[r2SCAN] Eu2AuPb in P4/mmm, tetragonal: net magnetization = 0.00 Bohr magnetons per atom
[r2SCAN] NbGa3 in I4/mmm, tetragonal: net magnetization = 0.00 Bohr magnetons per atom
[r²SCANh] Bi2Mg4O9 in P-3c1, trigonal: net magnetization = 0.00 Bohr magnetons per atom
[r2SCAN] LaCoSb2 in P4/nmm, tetragonal: net magnetization = 0.00 Bohr magnetons per atom
[r2SCAN] Lu2NiIn2Sn4 in Cmmm, orthorhombic: net magnetization = 0.00 Bohr magnetons per atom
[r2SCAN] mu-phase Ta7Fe6: net magnetization = 0.00 Bohr magnetons per atom
[HSE06] Li2HfWO6 in R3, rhombohedral: net magnetization = 0.00 Bohr magnetons per atom
[rev-vdW-DF2] AlAsO3 in R-3, rhombohedral: net magnetization = 0.00 Bohr magnetons per atom
[r2SCAN] Rb2HgSiSe4 in I-42m, tetragonal: net magnetization = 0.00 Bohr magnetons per atom
[r2SCAN] BaAl2GeS6 in P1, triclinic: net magnetization = 0.00 Bohr magnetons per atom
[r2SCAN] Ca2P2S6 in C2/m, monoclinic: net magnetization = 0.00 Bohr magnetons per atom
[r2SCAN] Sc5O in C2/c, monoclinic (remark: the magnetic order is undecided): net magnetization = 0.13 Bohr magnetons per atom
[r2SCAN] TbHf4N6 in Cmcm, orthorhombic (remark: 4f moments left out): net magnetization = 0.00 Bohr magnetons per atom
[r²SCAN+U] YCrSbO6 in P-31c: net magnetization = 0.22 Bohr magnetons per atom
[HSE06] ordered In0.25Ga0.75N in Cm, monoclinic: net magnetization = 0.00 Bohr magnetons per atom
[r²SCAN+rVV10] Ca5Al2Bi6 in Pbam, orthorhombic: net magnetization = 0.00 Bohr magnetons per atom
[HSE06] Sr7CaMn4Sb4O24 in I-4 (remark: the magnetic order is undecided): net magnetization = 0.40 Bohr magnetons per atom
[r2SCAN] CaTeO4 in Pbcn, orthorhombic: net magnetization = 0.00 Bohr magnetons per atom
[r2SCAN] Li3Ni4Al2 in P-3m1, trigonal: net magnetization = 0.00 Bohr magnetons per atom
[r²SCAN+rVV10] minrecordite CaZn(CO3)2: net magnetization = 0.00 Bohr magnetons per atom
[r2SCAN] Ca4ZrTi3Si4O20 in P-1: net magnetization = 0.00 Bohr magnetons per atom
[HSE06] MnSn2O6 in P4_2/mnm, tetragonal: net magnetization = 0.33 Bohr magnetons per atom
[HSE06] CuTaO3 in R-3c: net magnetization = 0.00 Bohr magnetons per atom
[r²SCANh] Sr8AlHf7N16 in C2/m, monoclinic: net magnetization = 0.00 Bohr magnetons per atom